Calculated properties

Task: estimate the one-shot HSE06 on r2SCAN+rVV10 orbitals and geometries result for a polar o-phase (Pca21) ZrO$_{2}$ (111) film with 5 layers of metal ions and vacuum on both sides (polar axis along c, 1×2 cell, OH⁻ added to the positive face and H⁺ to the negative face, 3 of each per 92 Å² cell) (remark: not checked against measurements; sensitive to the arrangement of H).
Answer: change in ionisation energy from the bare film (from the bulk band edge, mean of both faces) -1.22 eV

Task: estimate the one-shot HSE06 on r2SCAN+rVV10 orbitals and geometries result for an isolated slab with 5 metal-atom layers built from bulk P42/nmc Hf$_{0.5}$Zr$_{0.5}$O$_{2}$ in the (101) orientation (indexed using lattice parameters 3.6, 3.6 and 5.2 Å, alternating planes of hafnium and zirconium, uptake of 4 HF per 45 Å² cell on each face) (remark: not checked against measurements; it may have no barrier to the lower form; sensitive to the arrangement of H; only metastable).
Answer: change in ionisation energy from the bare film (from the bulk band edge, mean of both faces) -0.34 eV